With GGA-PBEsol, we obtain for the (10-10) facet of TiMoN2 (P-3m1, #164) (9.9-Å-thick slab) a work function of 4.40 eV. Calculations on a Br_S center (site 1 of 2) in a sheet of Hf3S4Se2 (with 8.33% bromine) with GGA-PBEsol (remark: doubtful) yield a work function of 5.04 eV. Calculations on the (10-11) surface of Mg (R-3m) (11.0 Å film) with GGA-PBE yield a work function of 3.62 eV. When Mg (P63/mmc) is measured, the work function is 3.7 eV (approximate value). Calculations on the (0 0 1) facet of HfNbO4 (P2_1/c, #14) (8.0-Å-thick slab) with GGA-PBE yield a work function of 3.46 eV. Calculations on the (101) surface of Hf2Ga (I4/mcm) (10.4 Å film) with r²SCAN yield a work function of 3.71 eV. Calculations on a 2D form of C (carbon) (R-3m, #166) (layer count 2) with optB88-vdW (remark: doubtful) yield a work function of 4.65 eV. Experimentally, C (graphene) has a work function of 4.5 eV (monolayer, neutral graphene). Calculations on the (11-20) facet of delta1-molybdenum mononitride (5.7-Å-thick slab) with GGA-PBE yield a work function of 4.34 eV. Measurements on MoN (phase not stated) find a work function of 5.33 eV (capacitor top electrode material). Calculations on the (1 1 1) facet of awaruite (Ni3Fe) (6.1-Å-thick slab) with vdW-DF-cx yield a work function of 5.00 eV.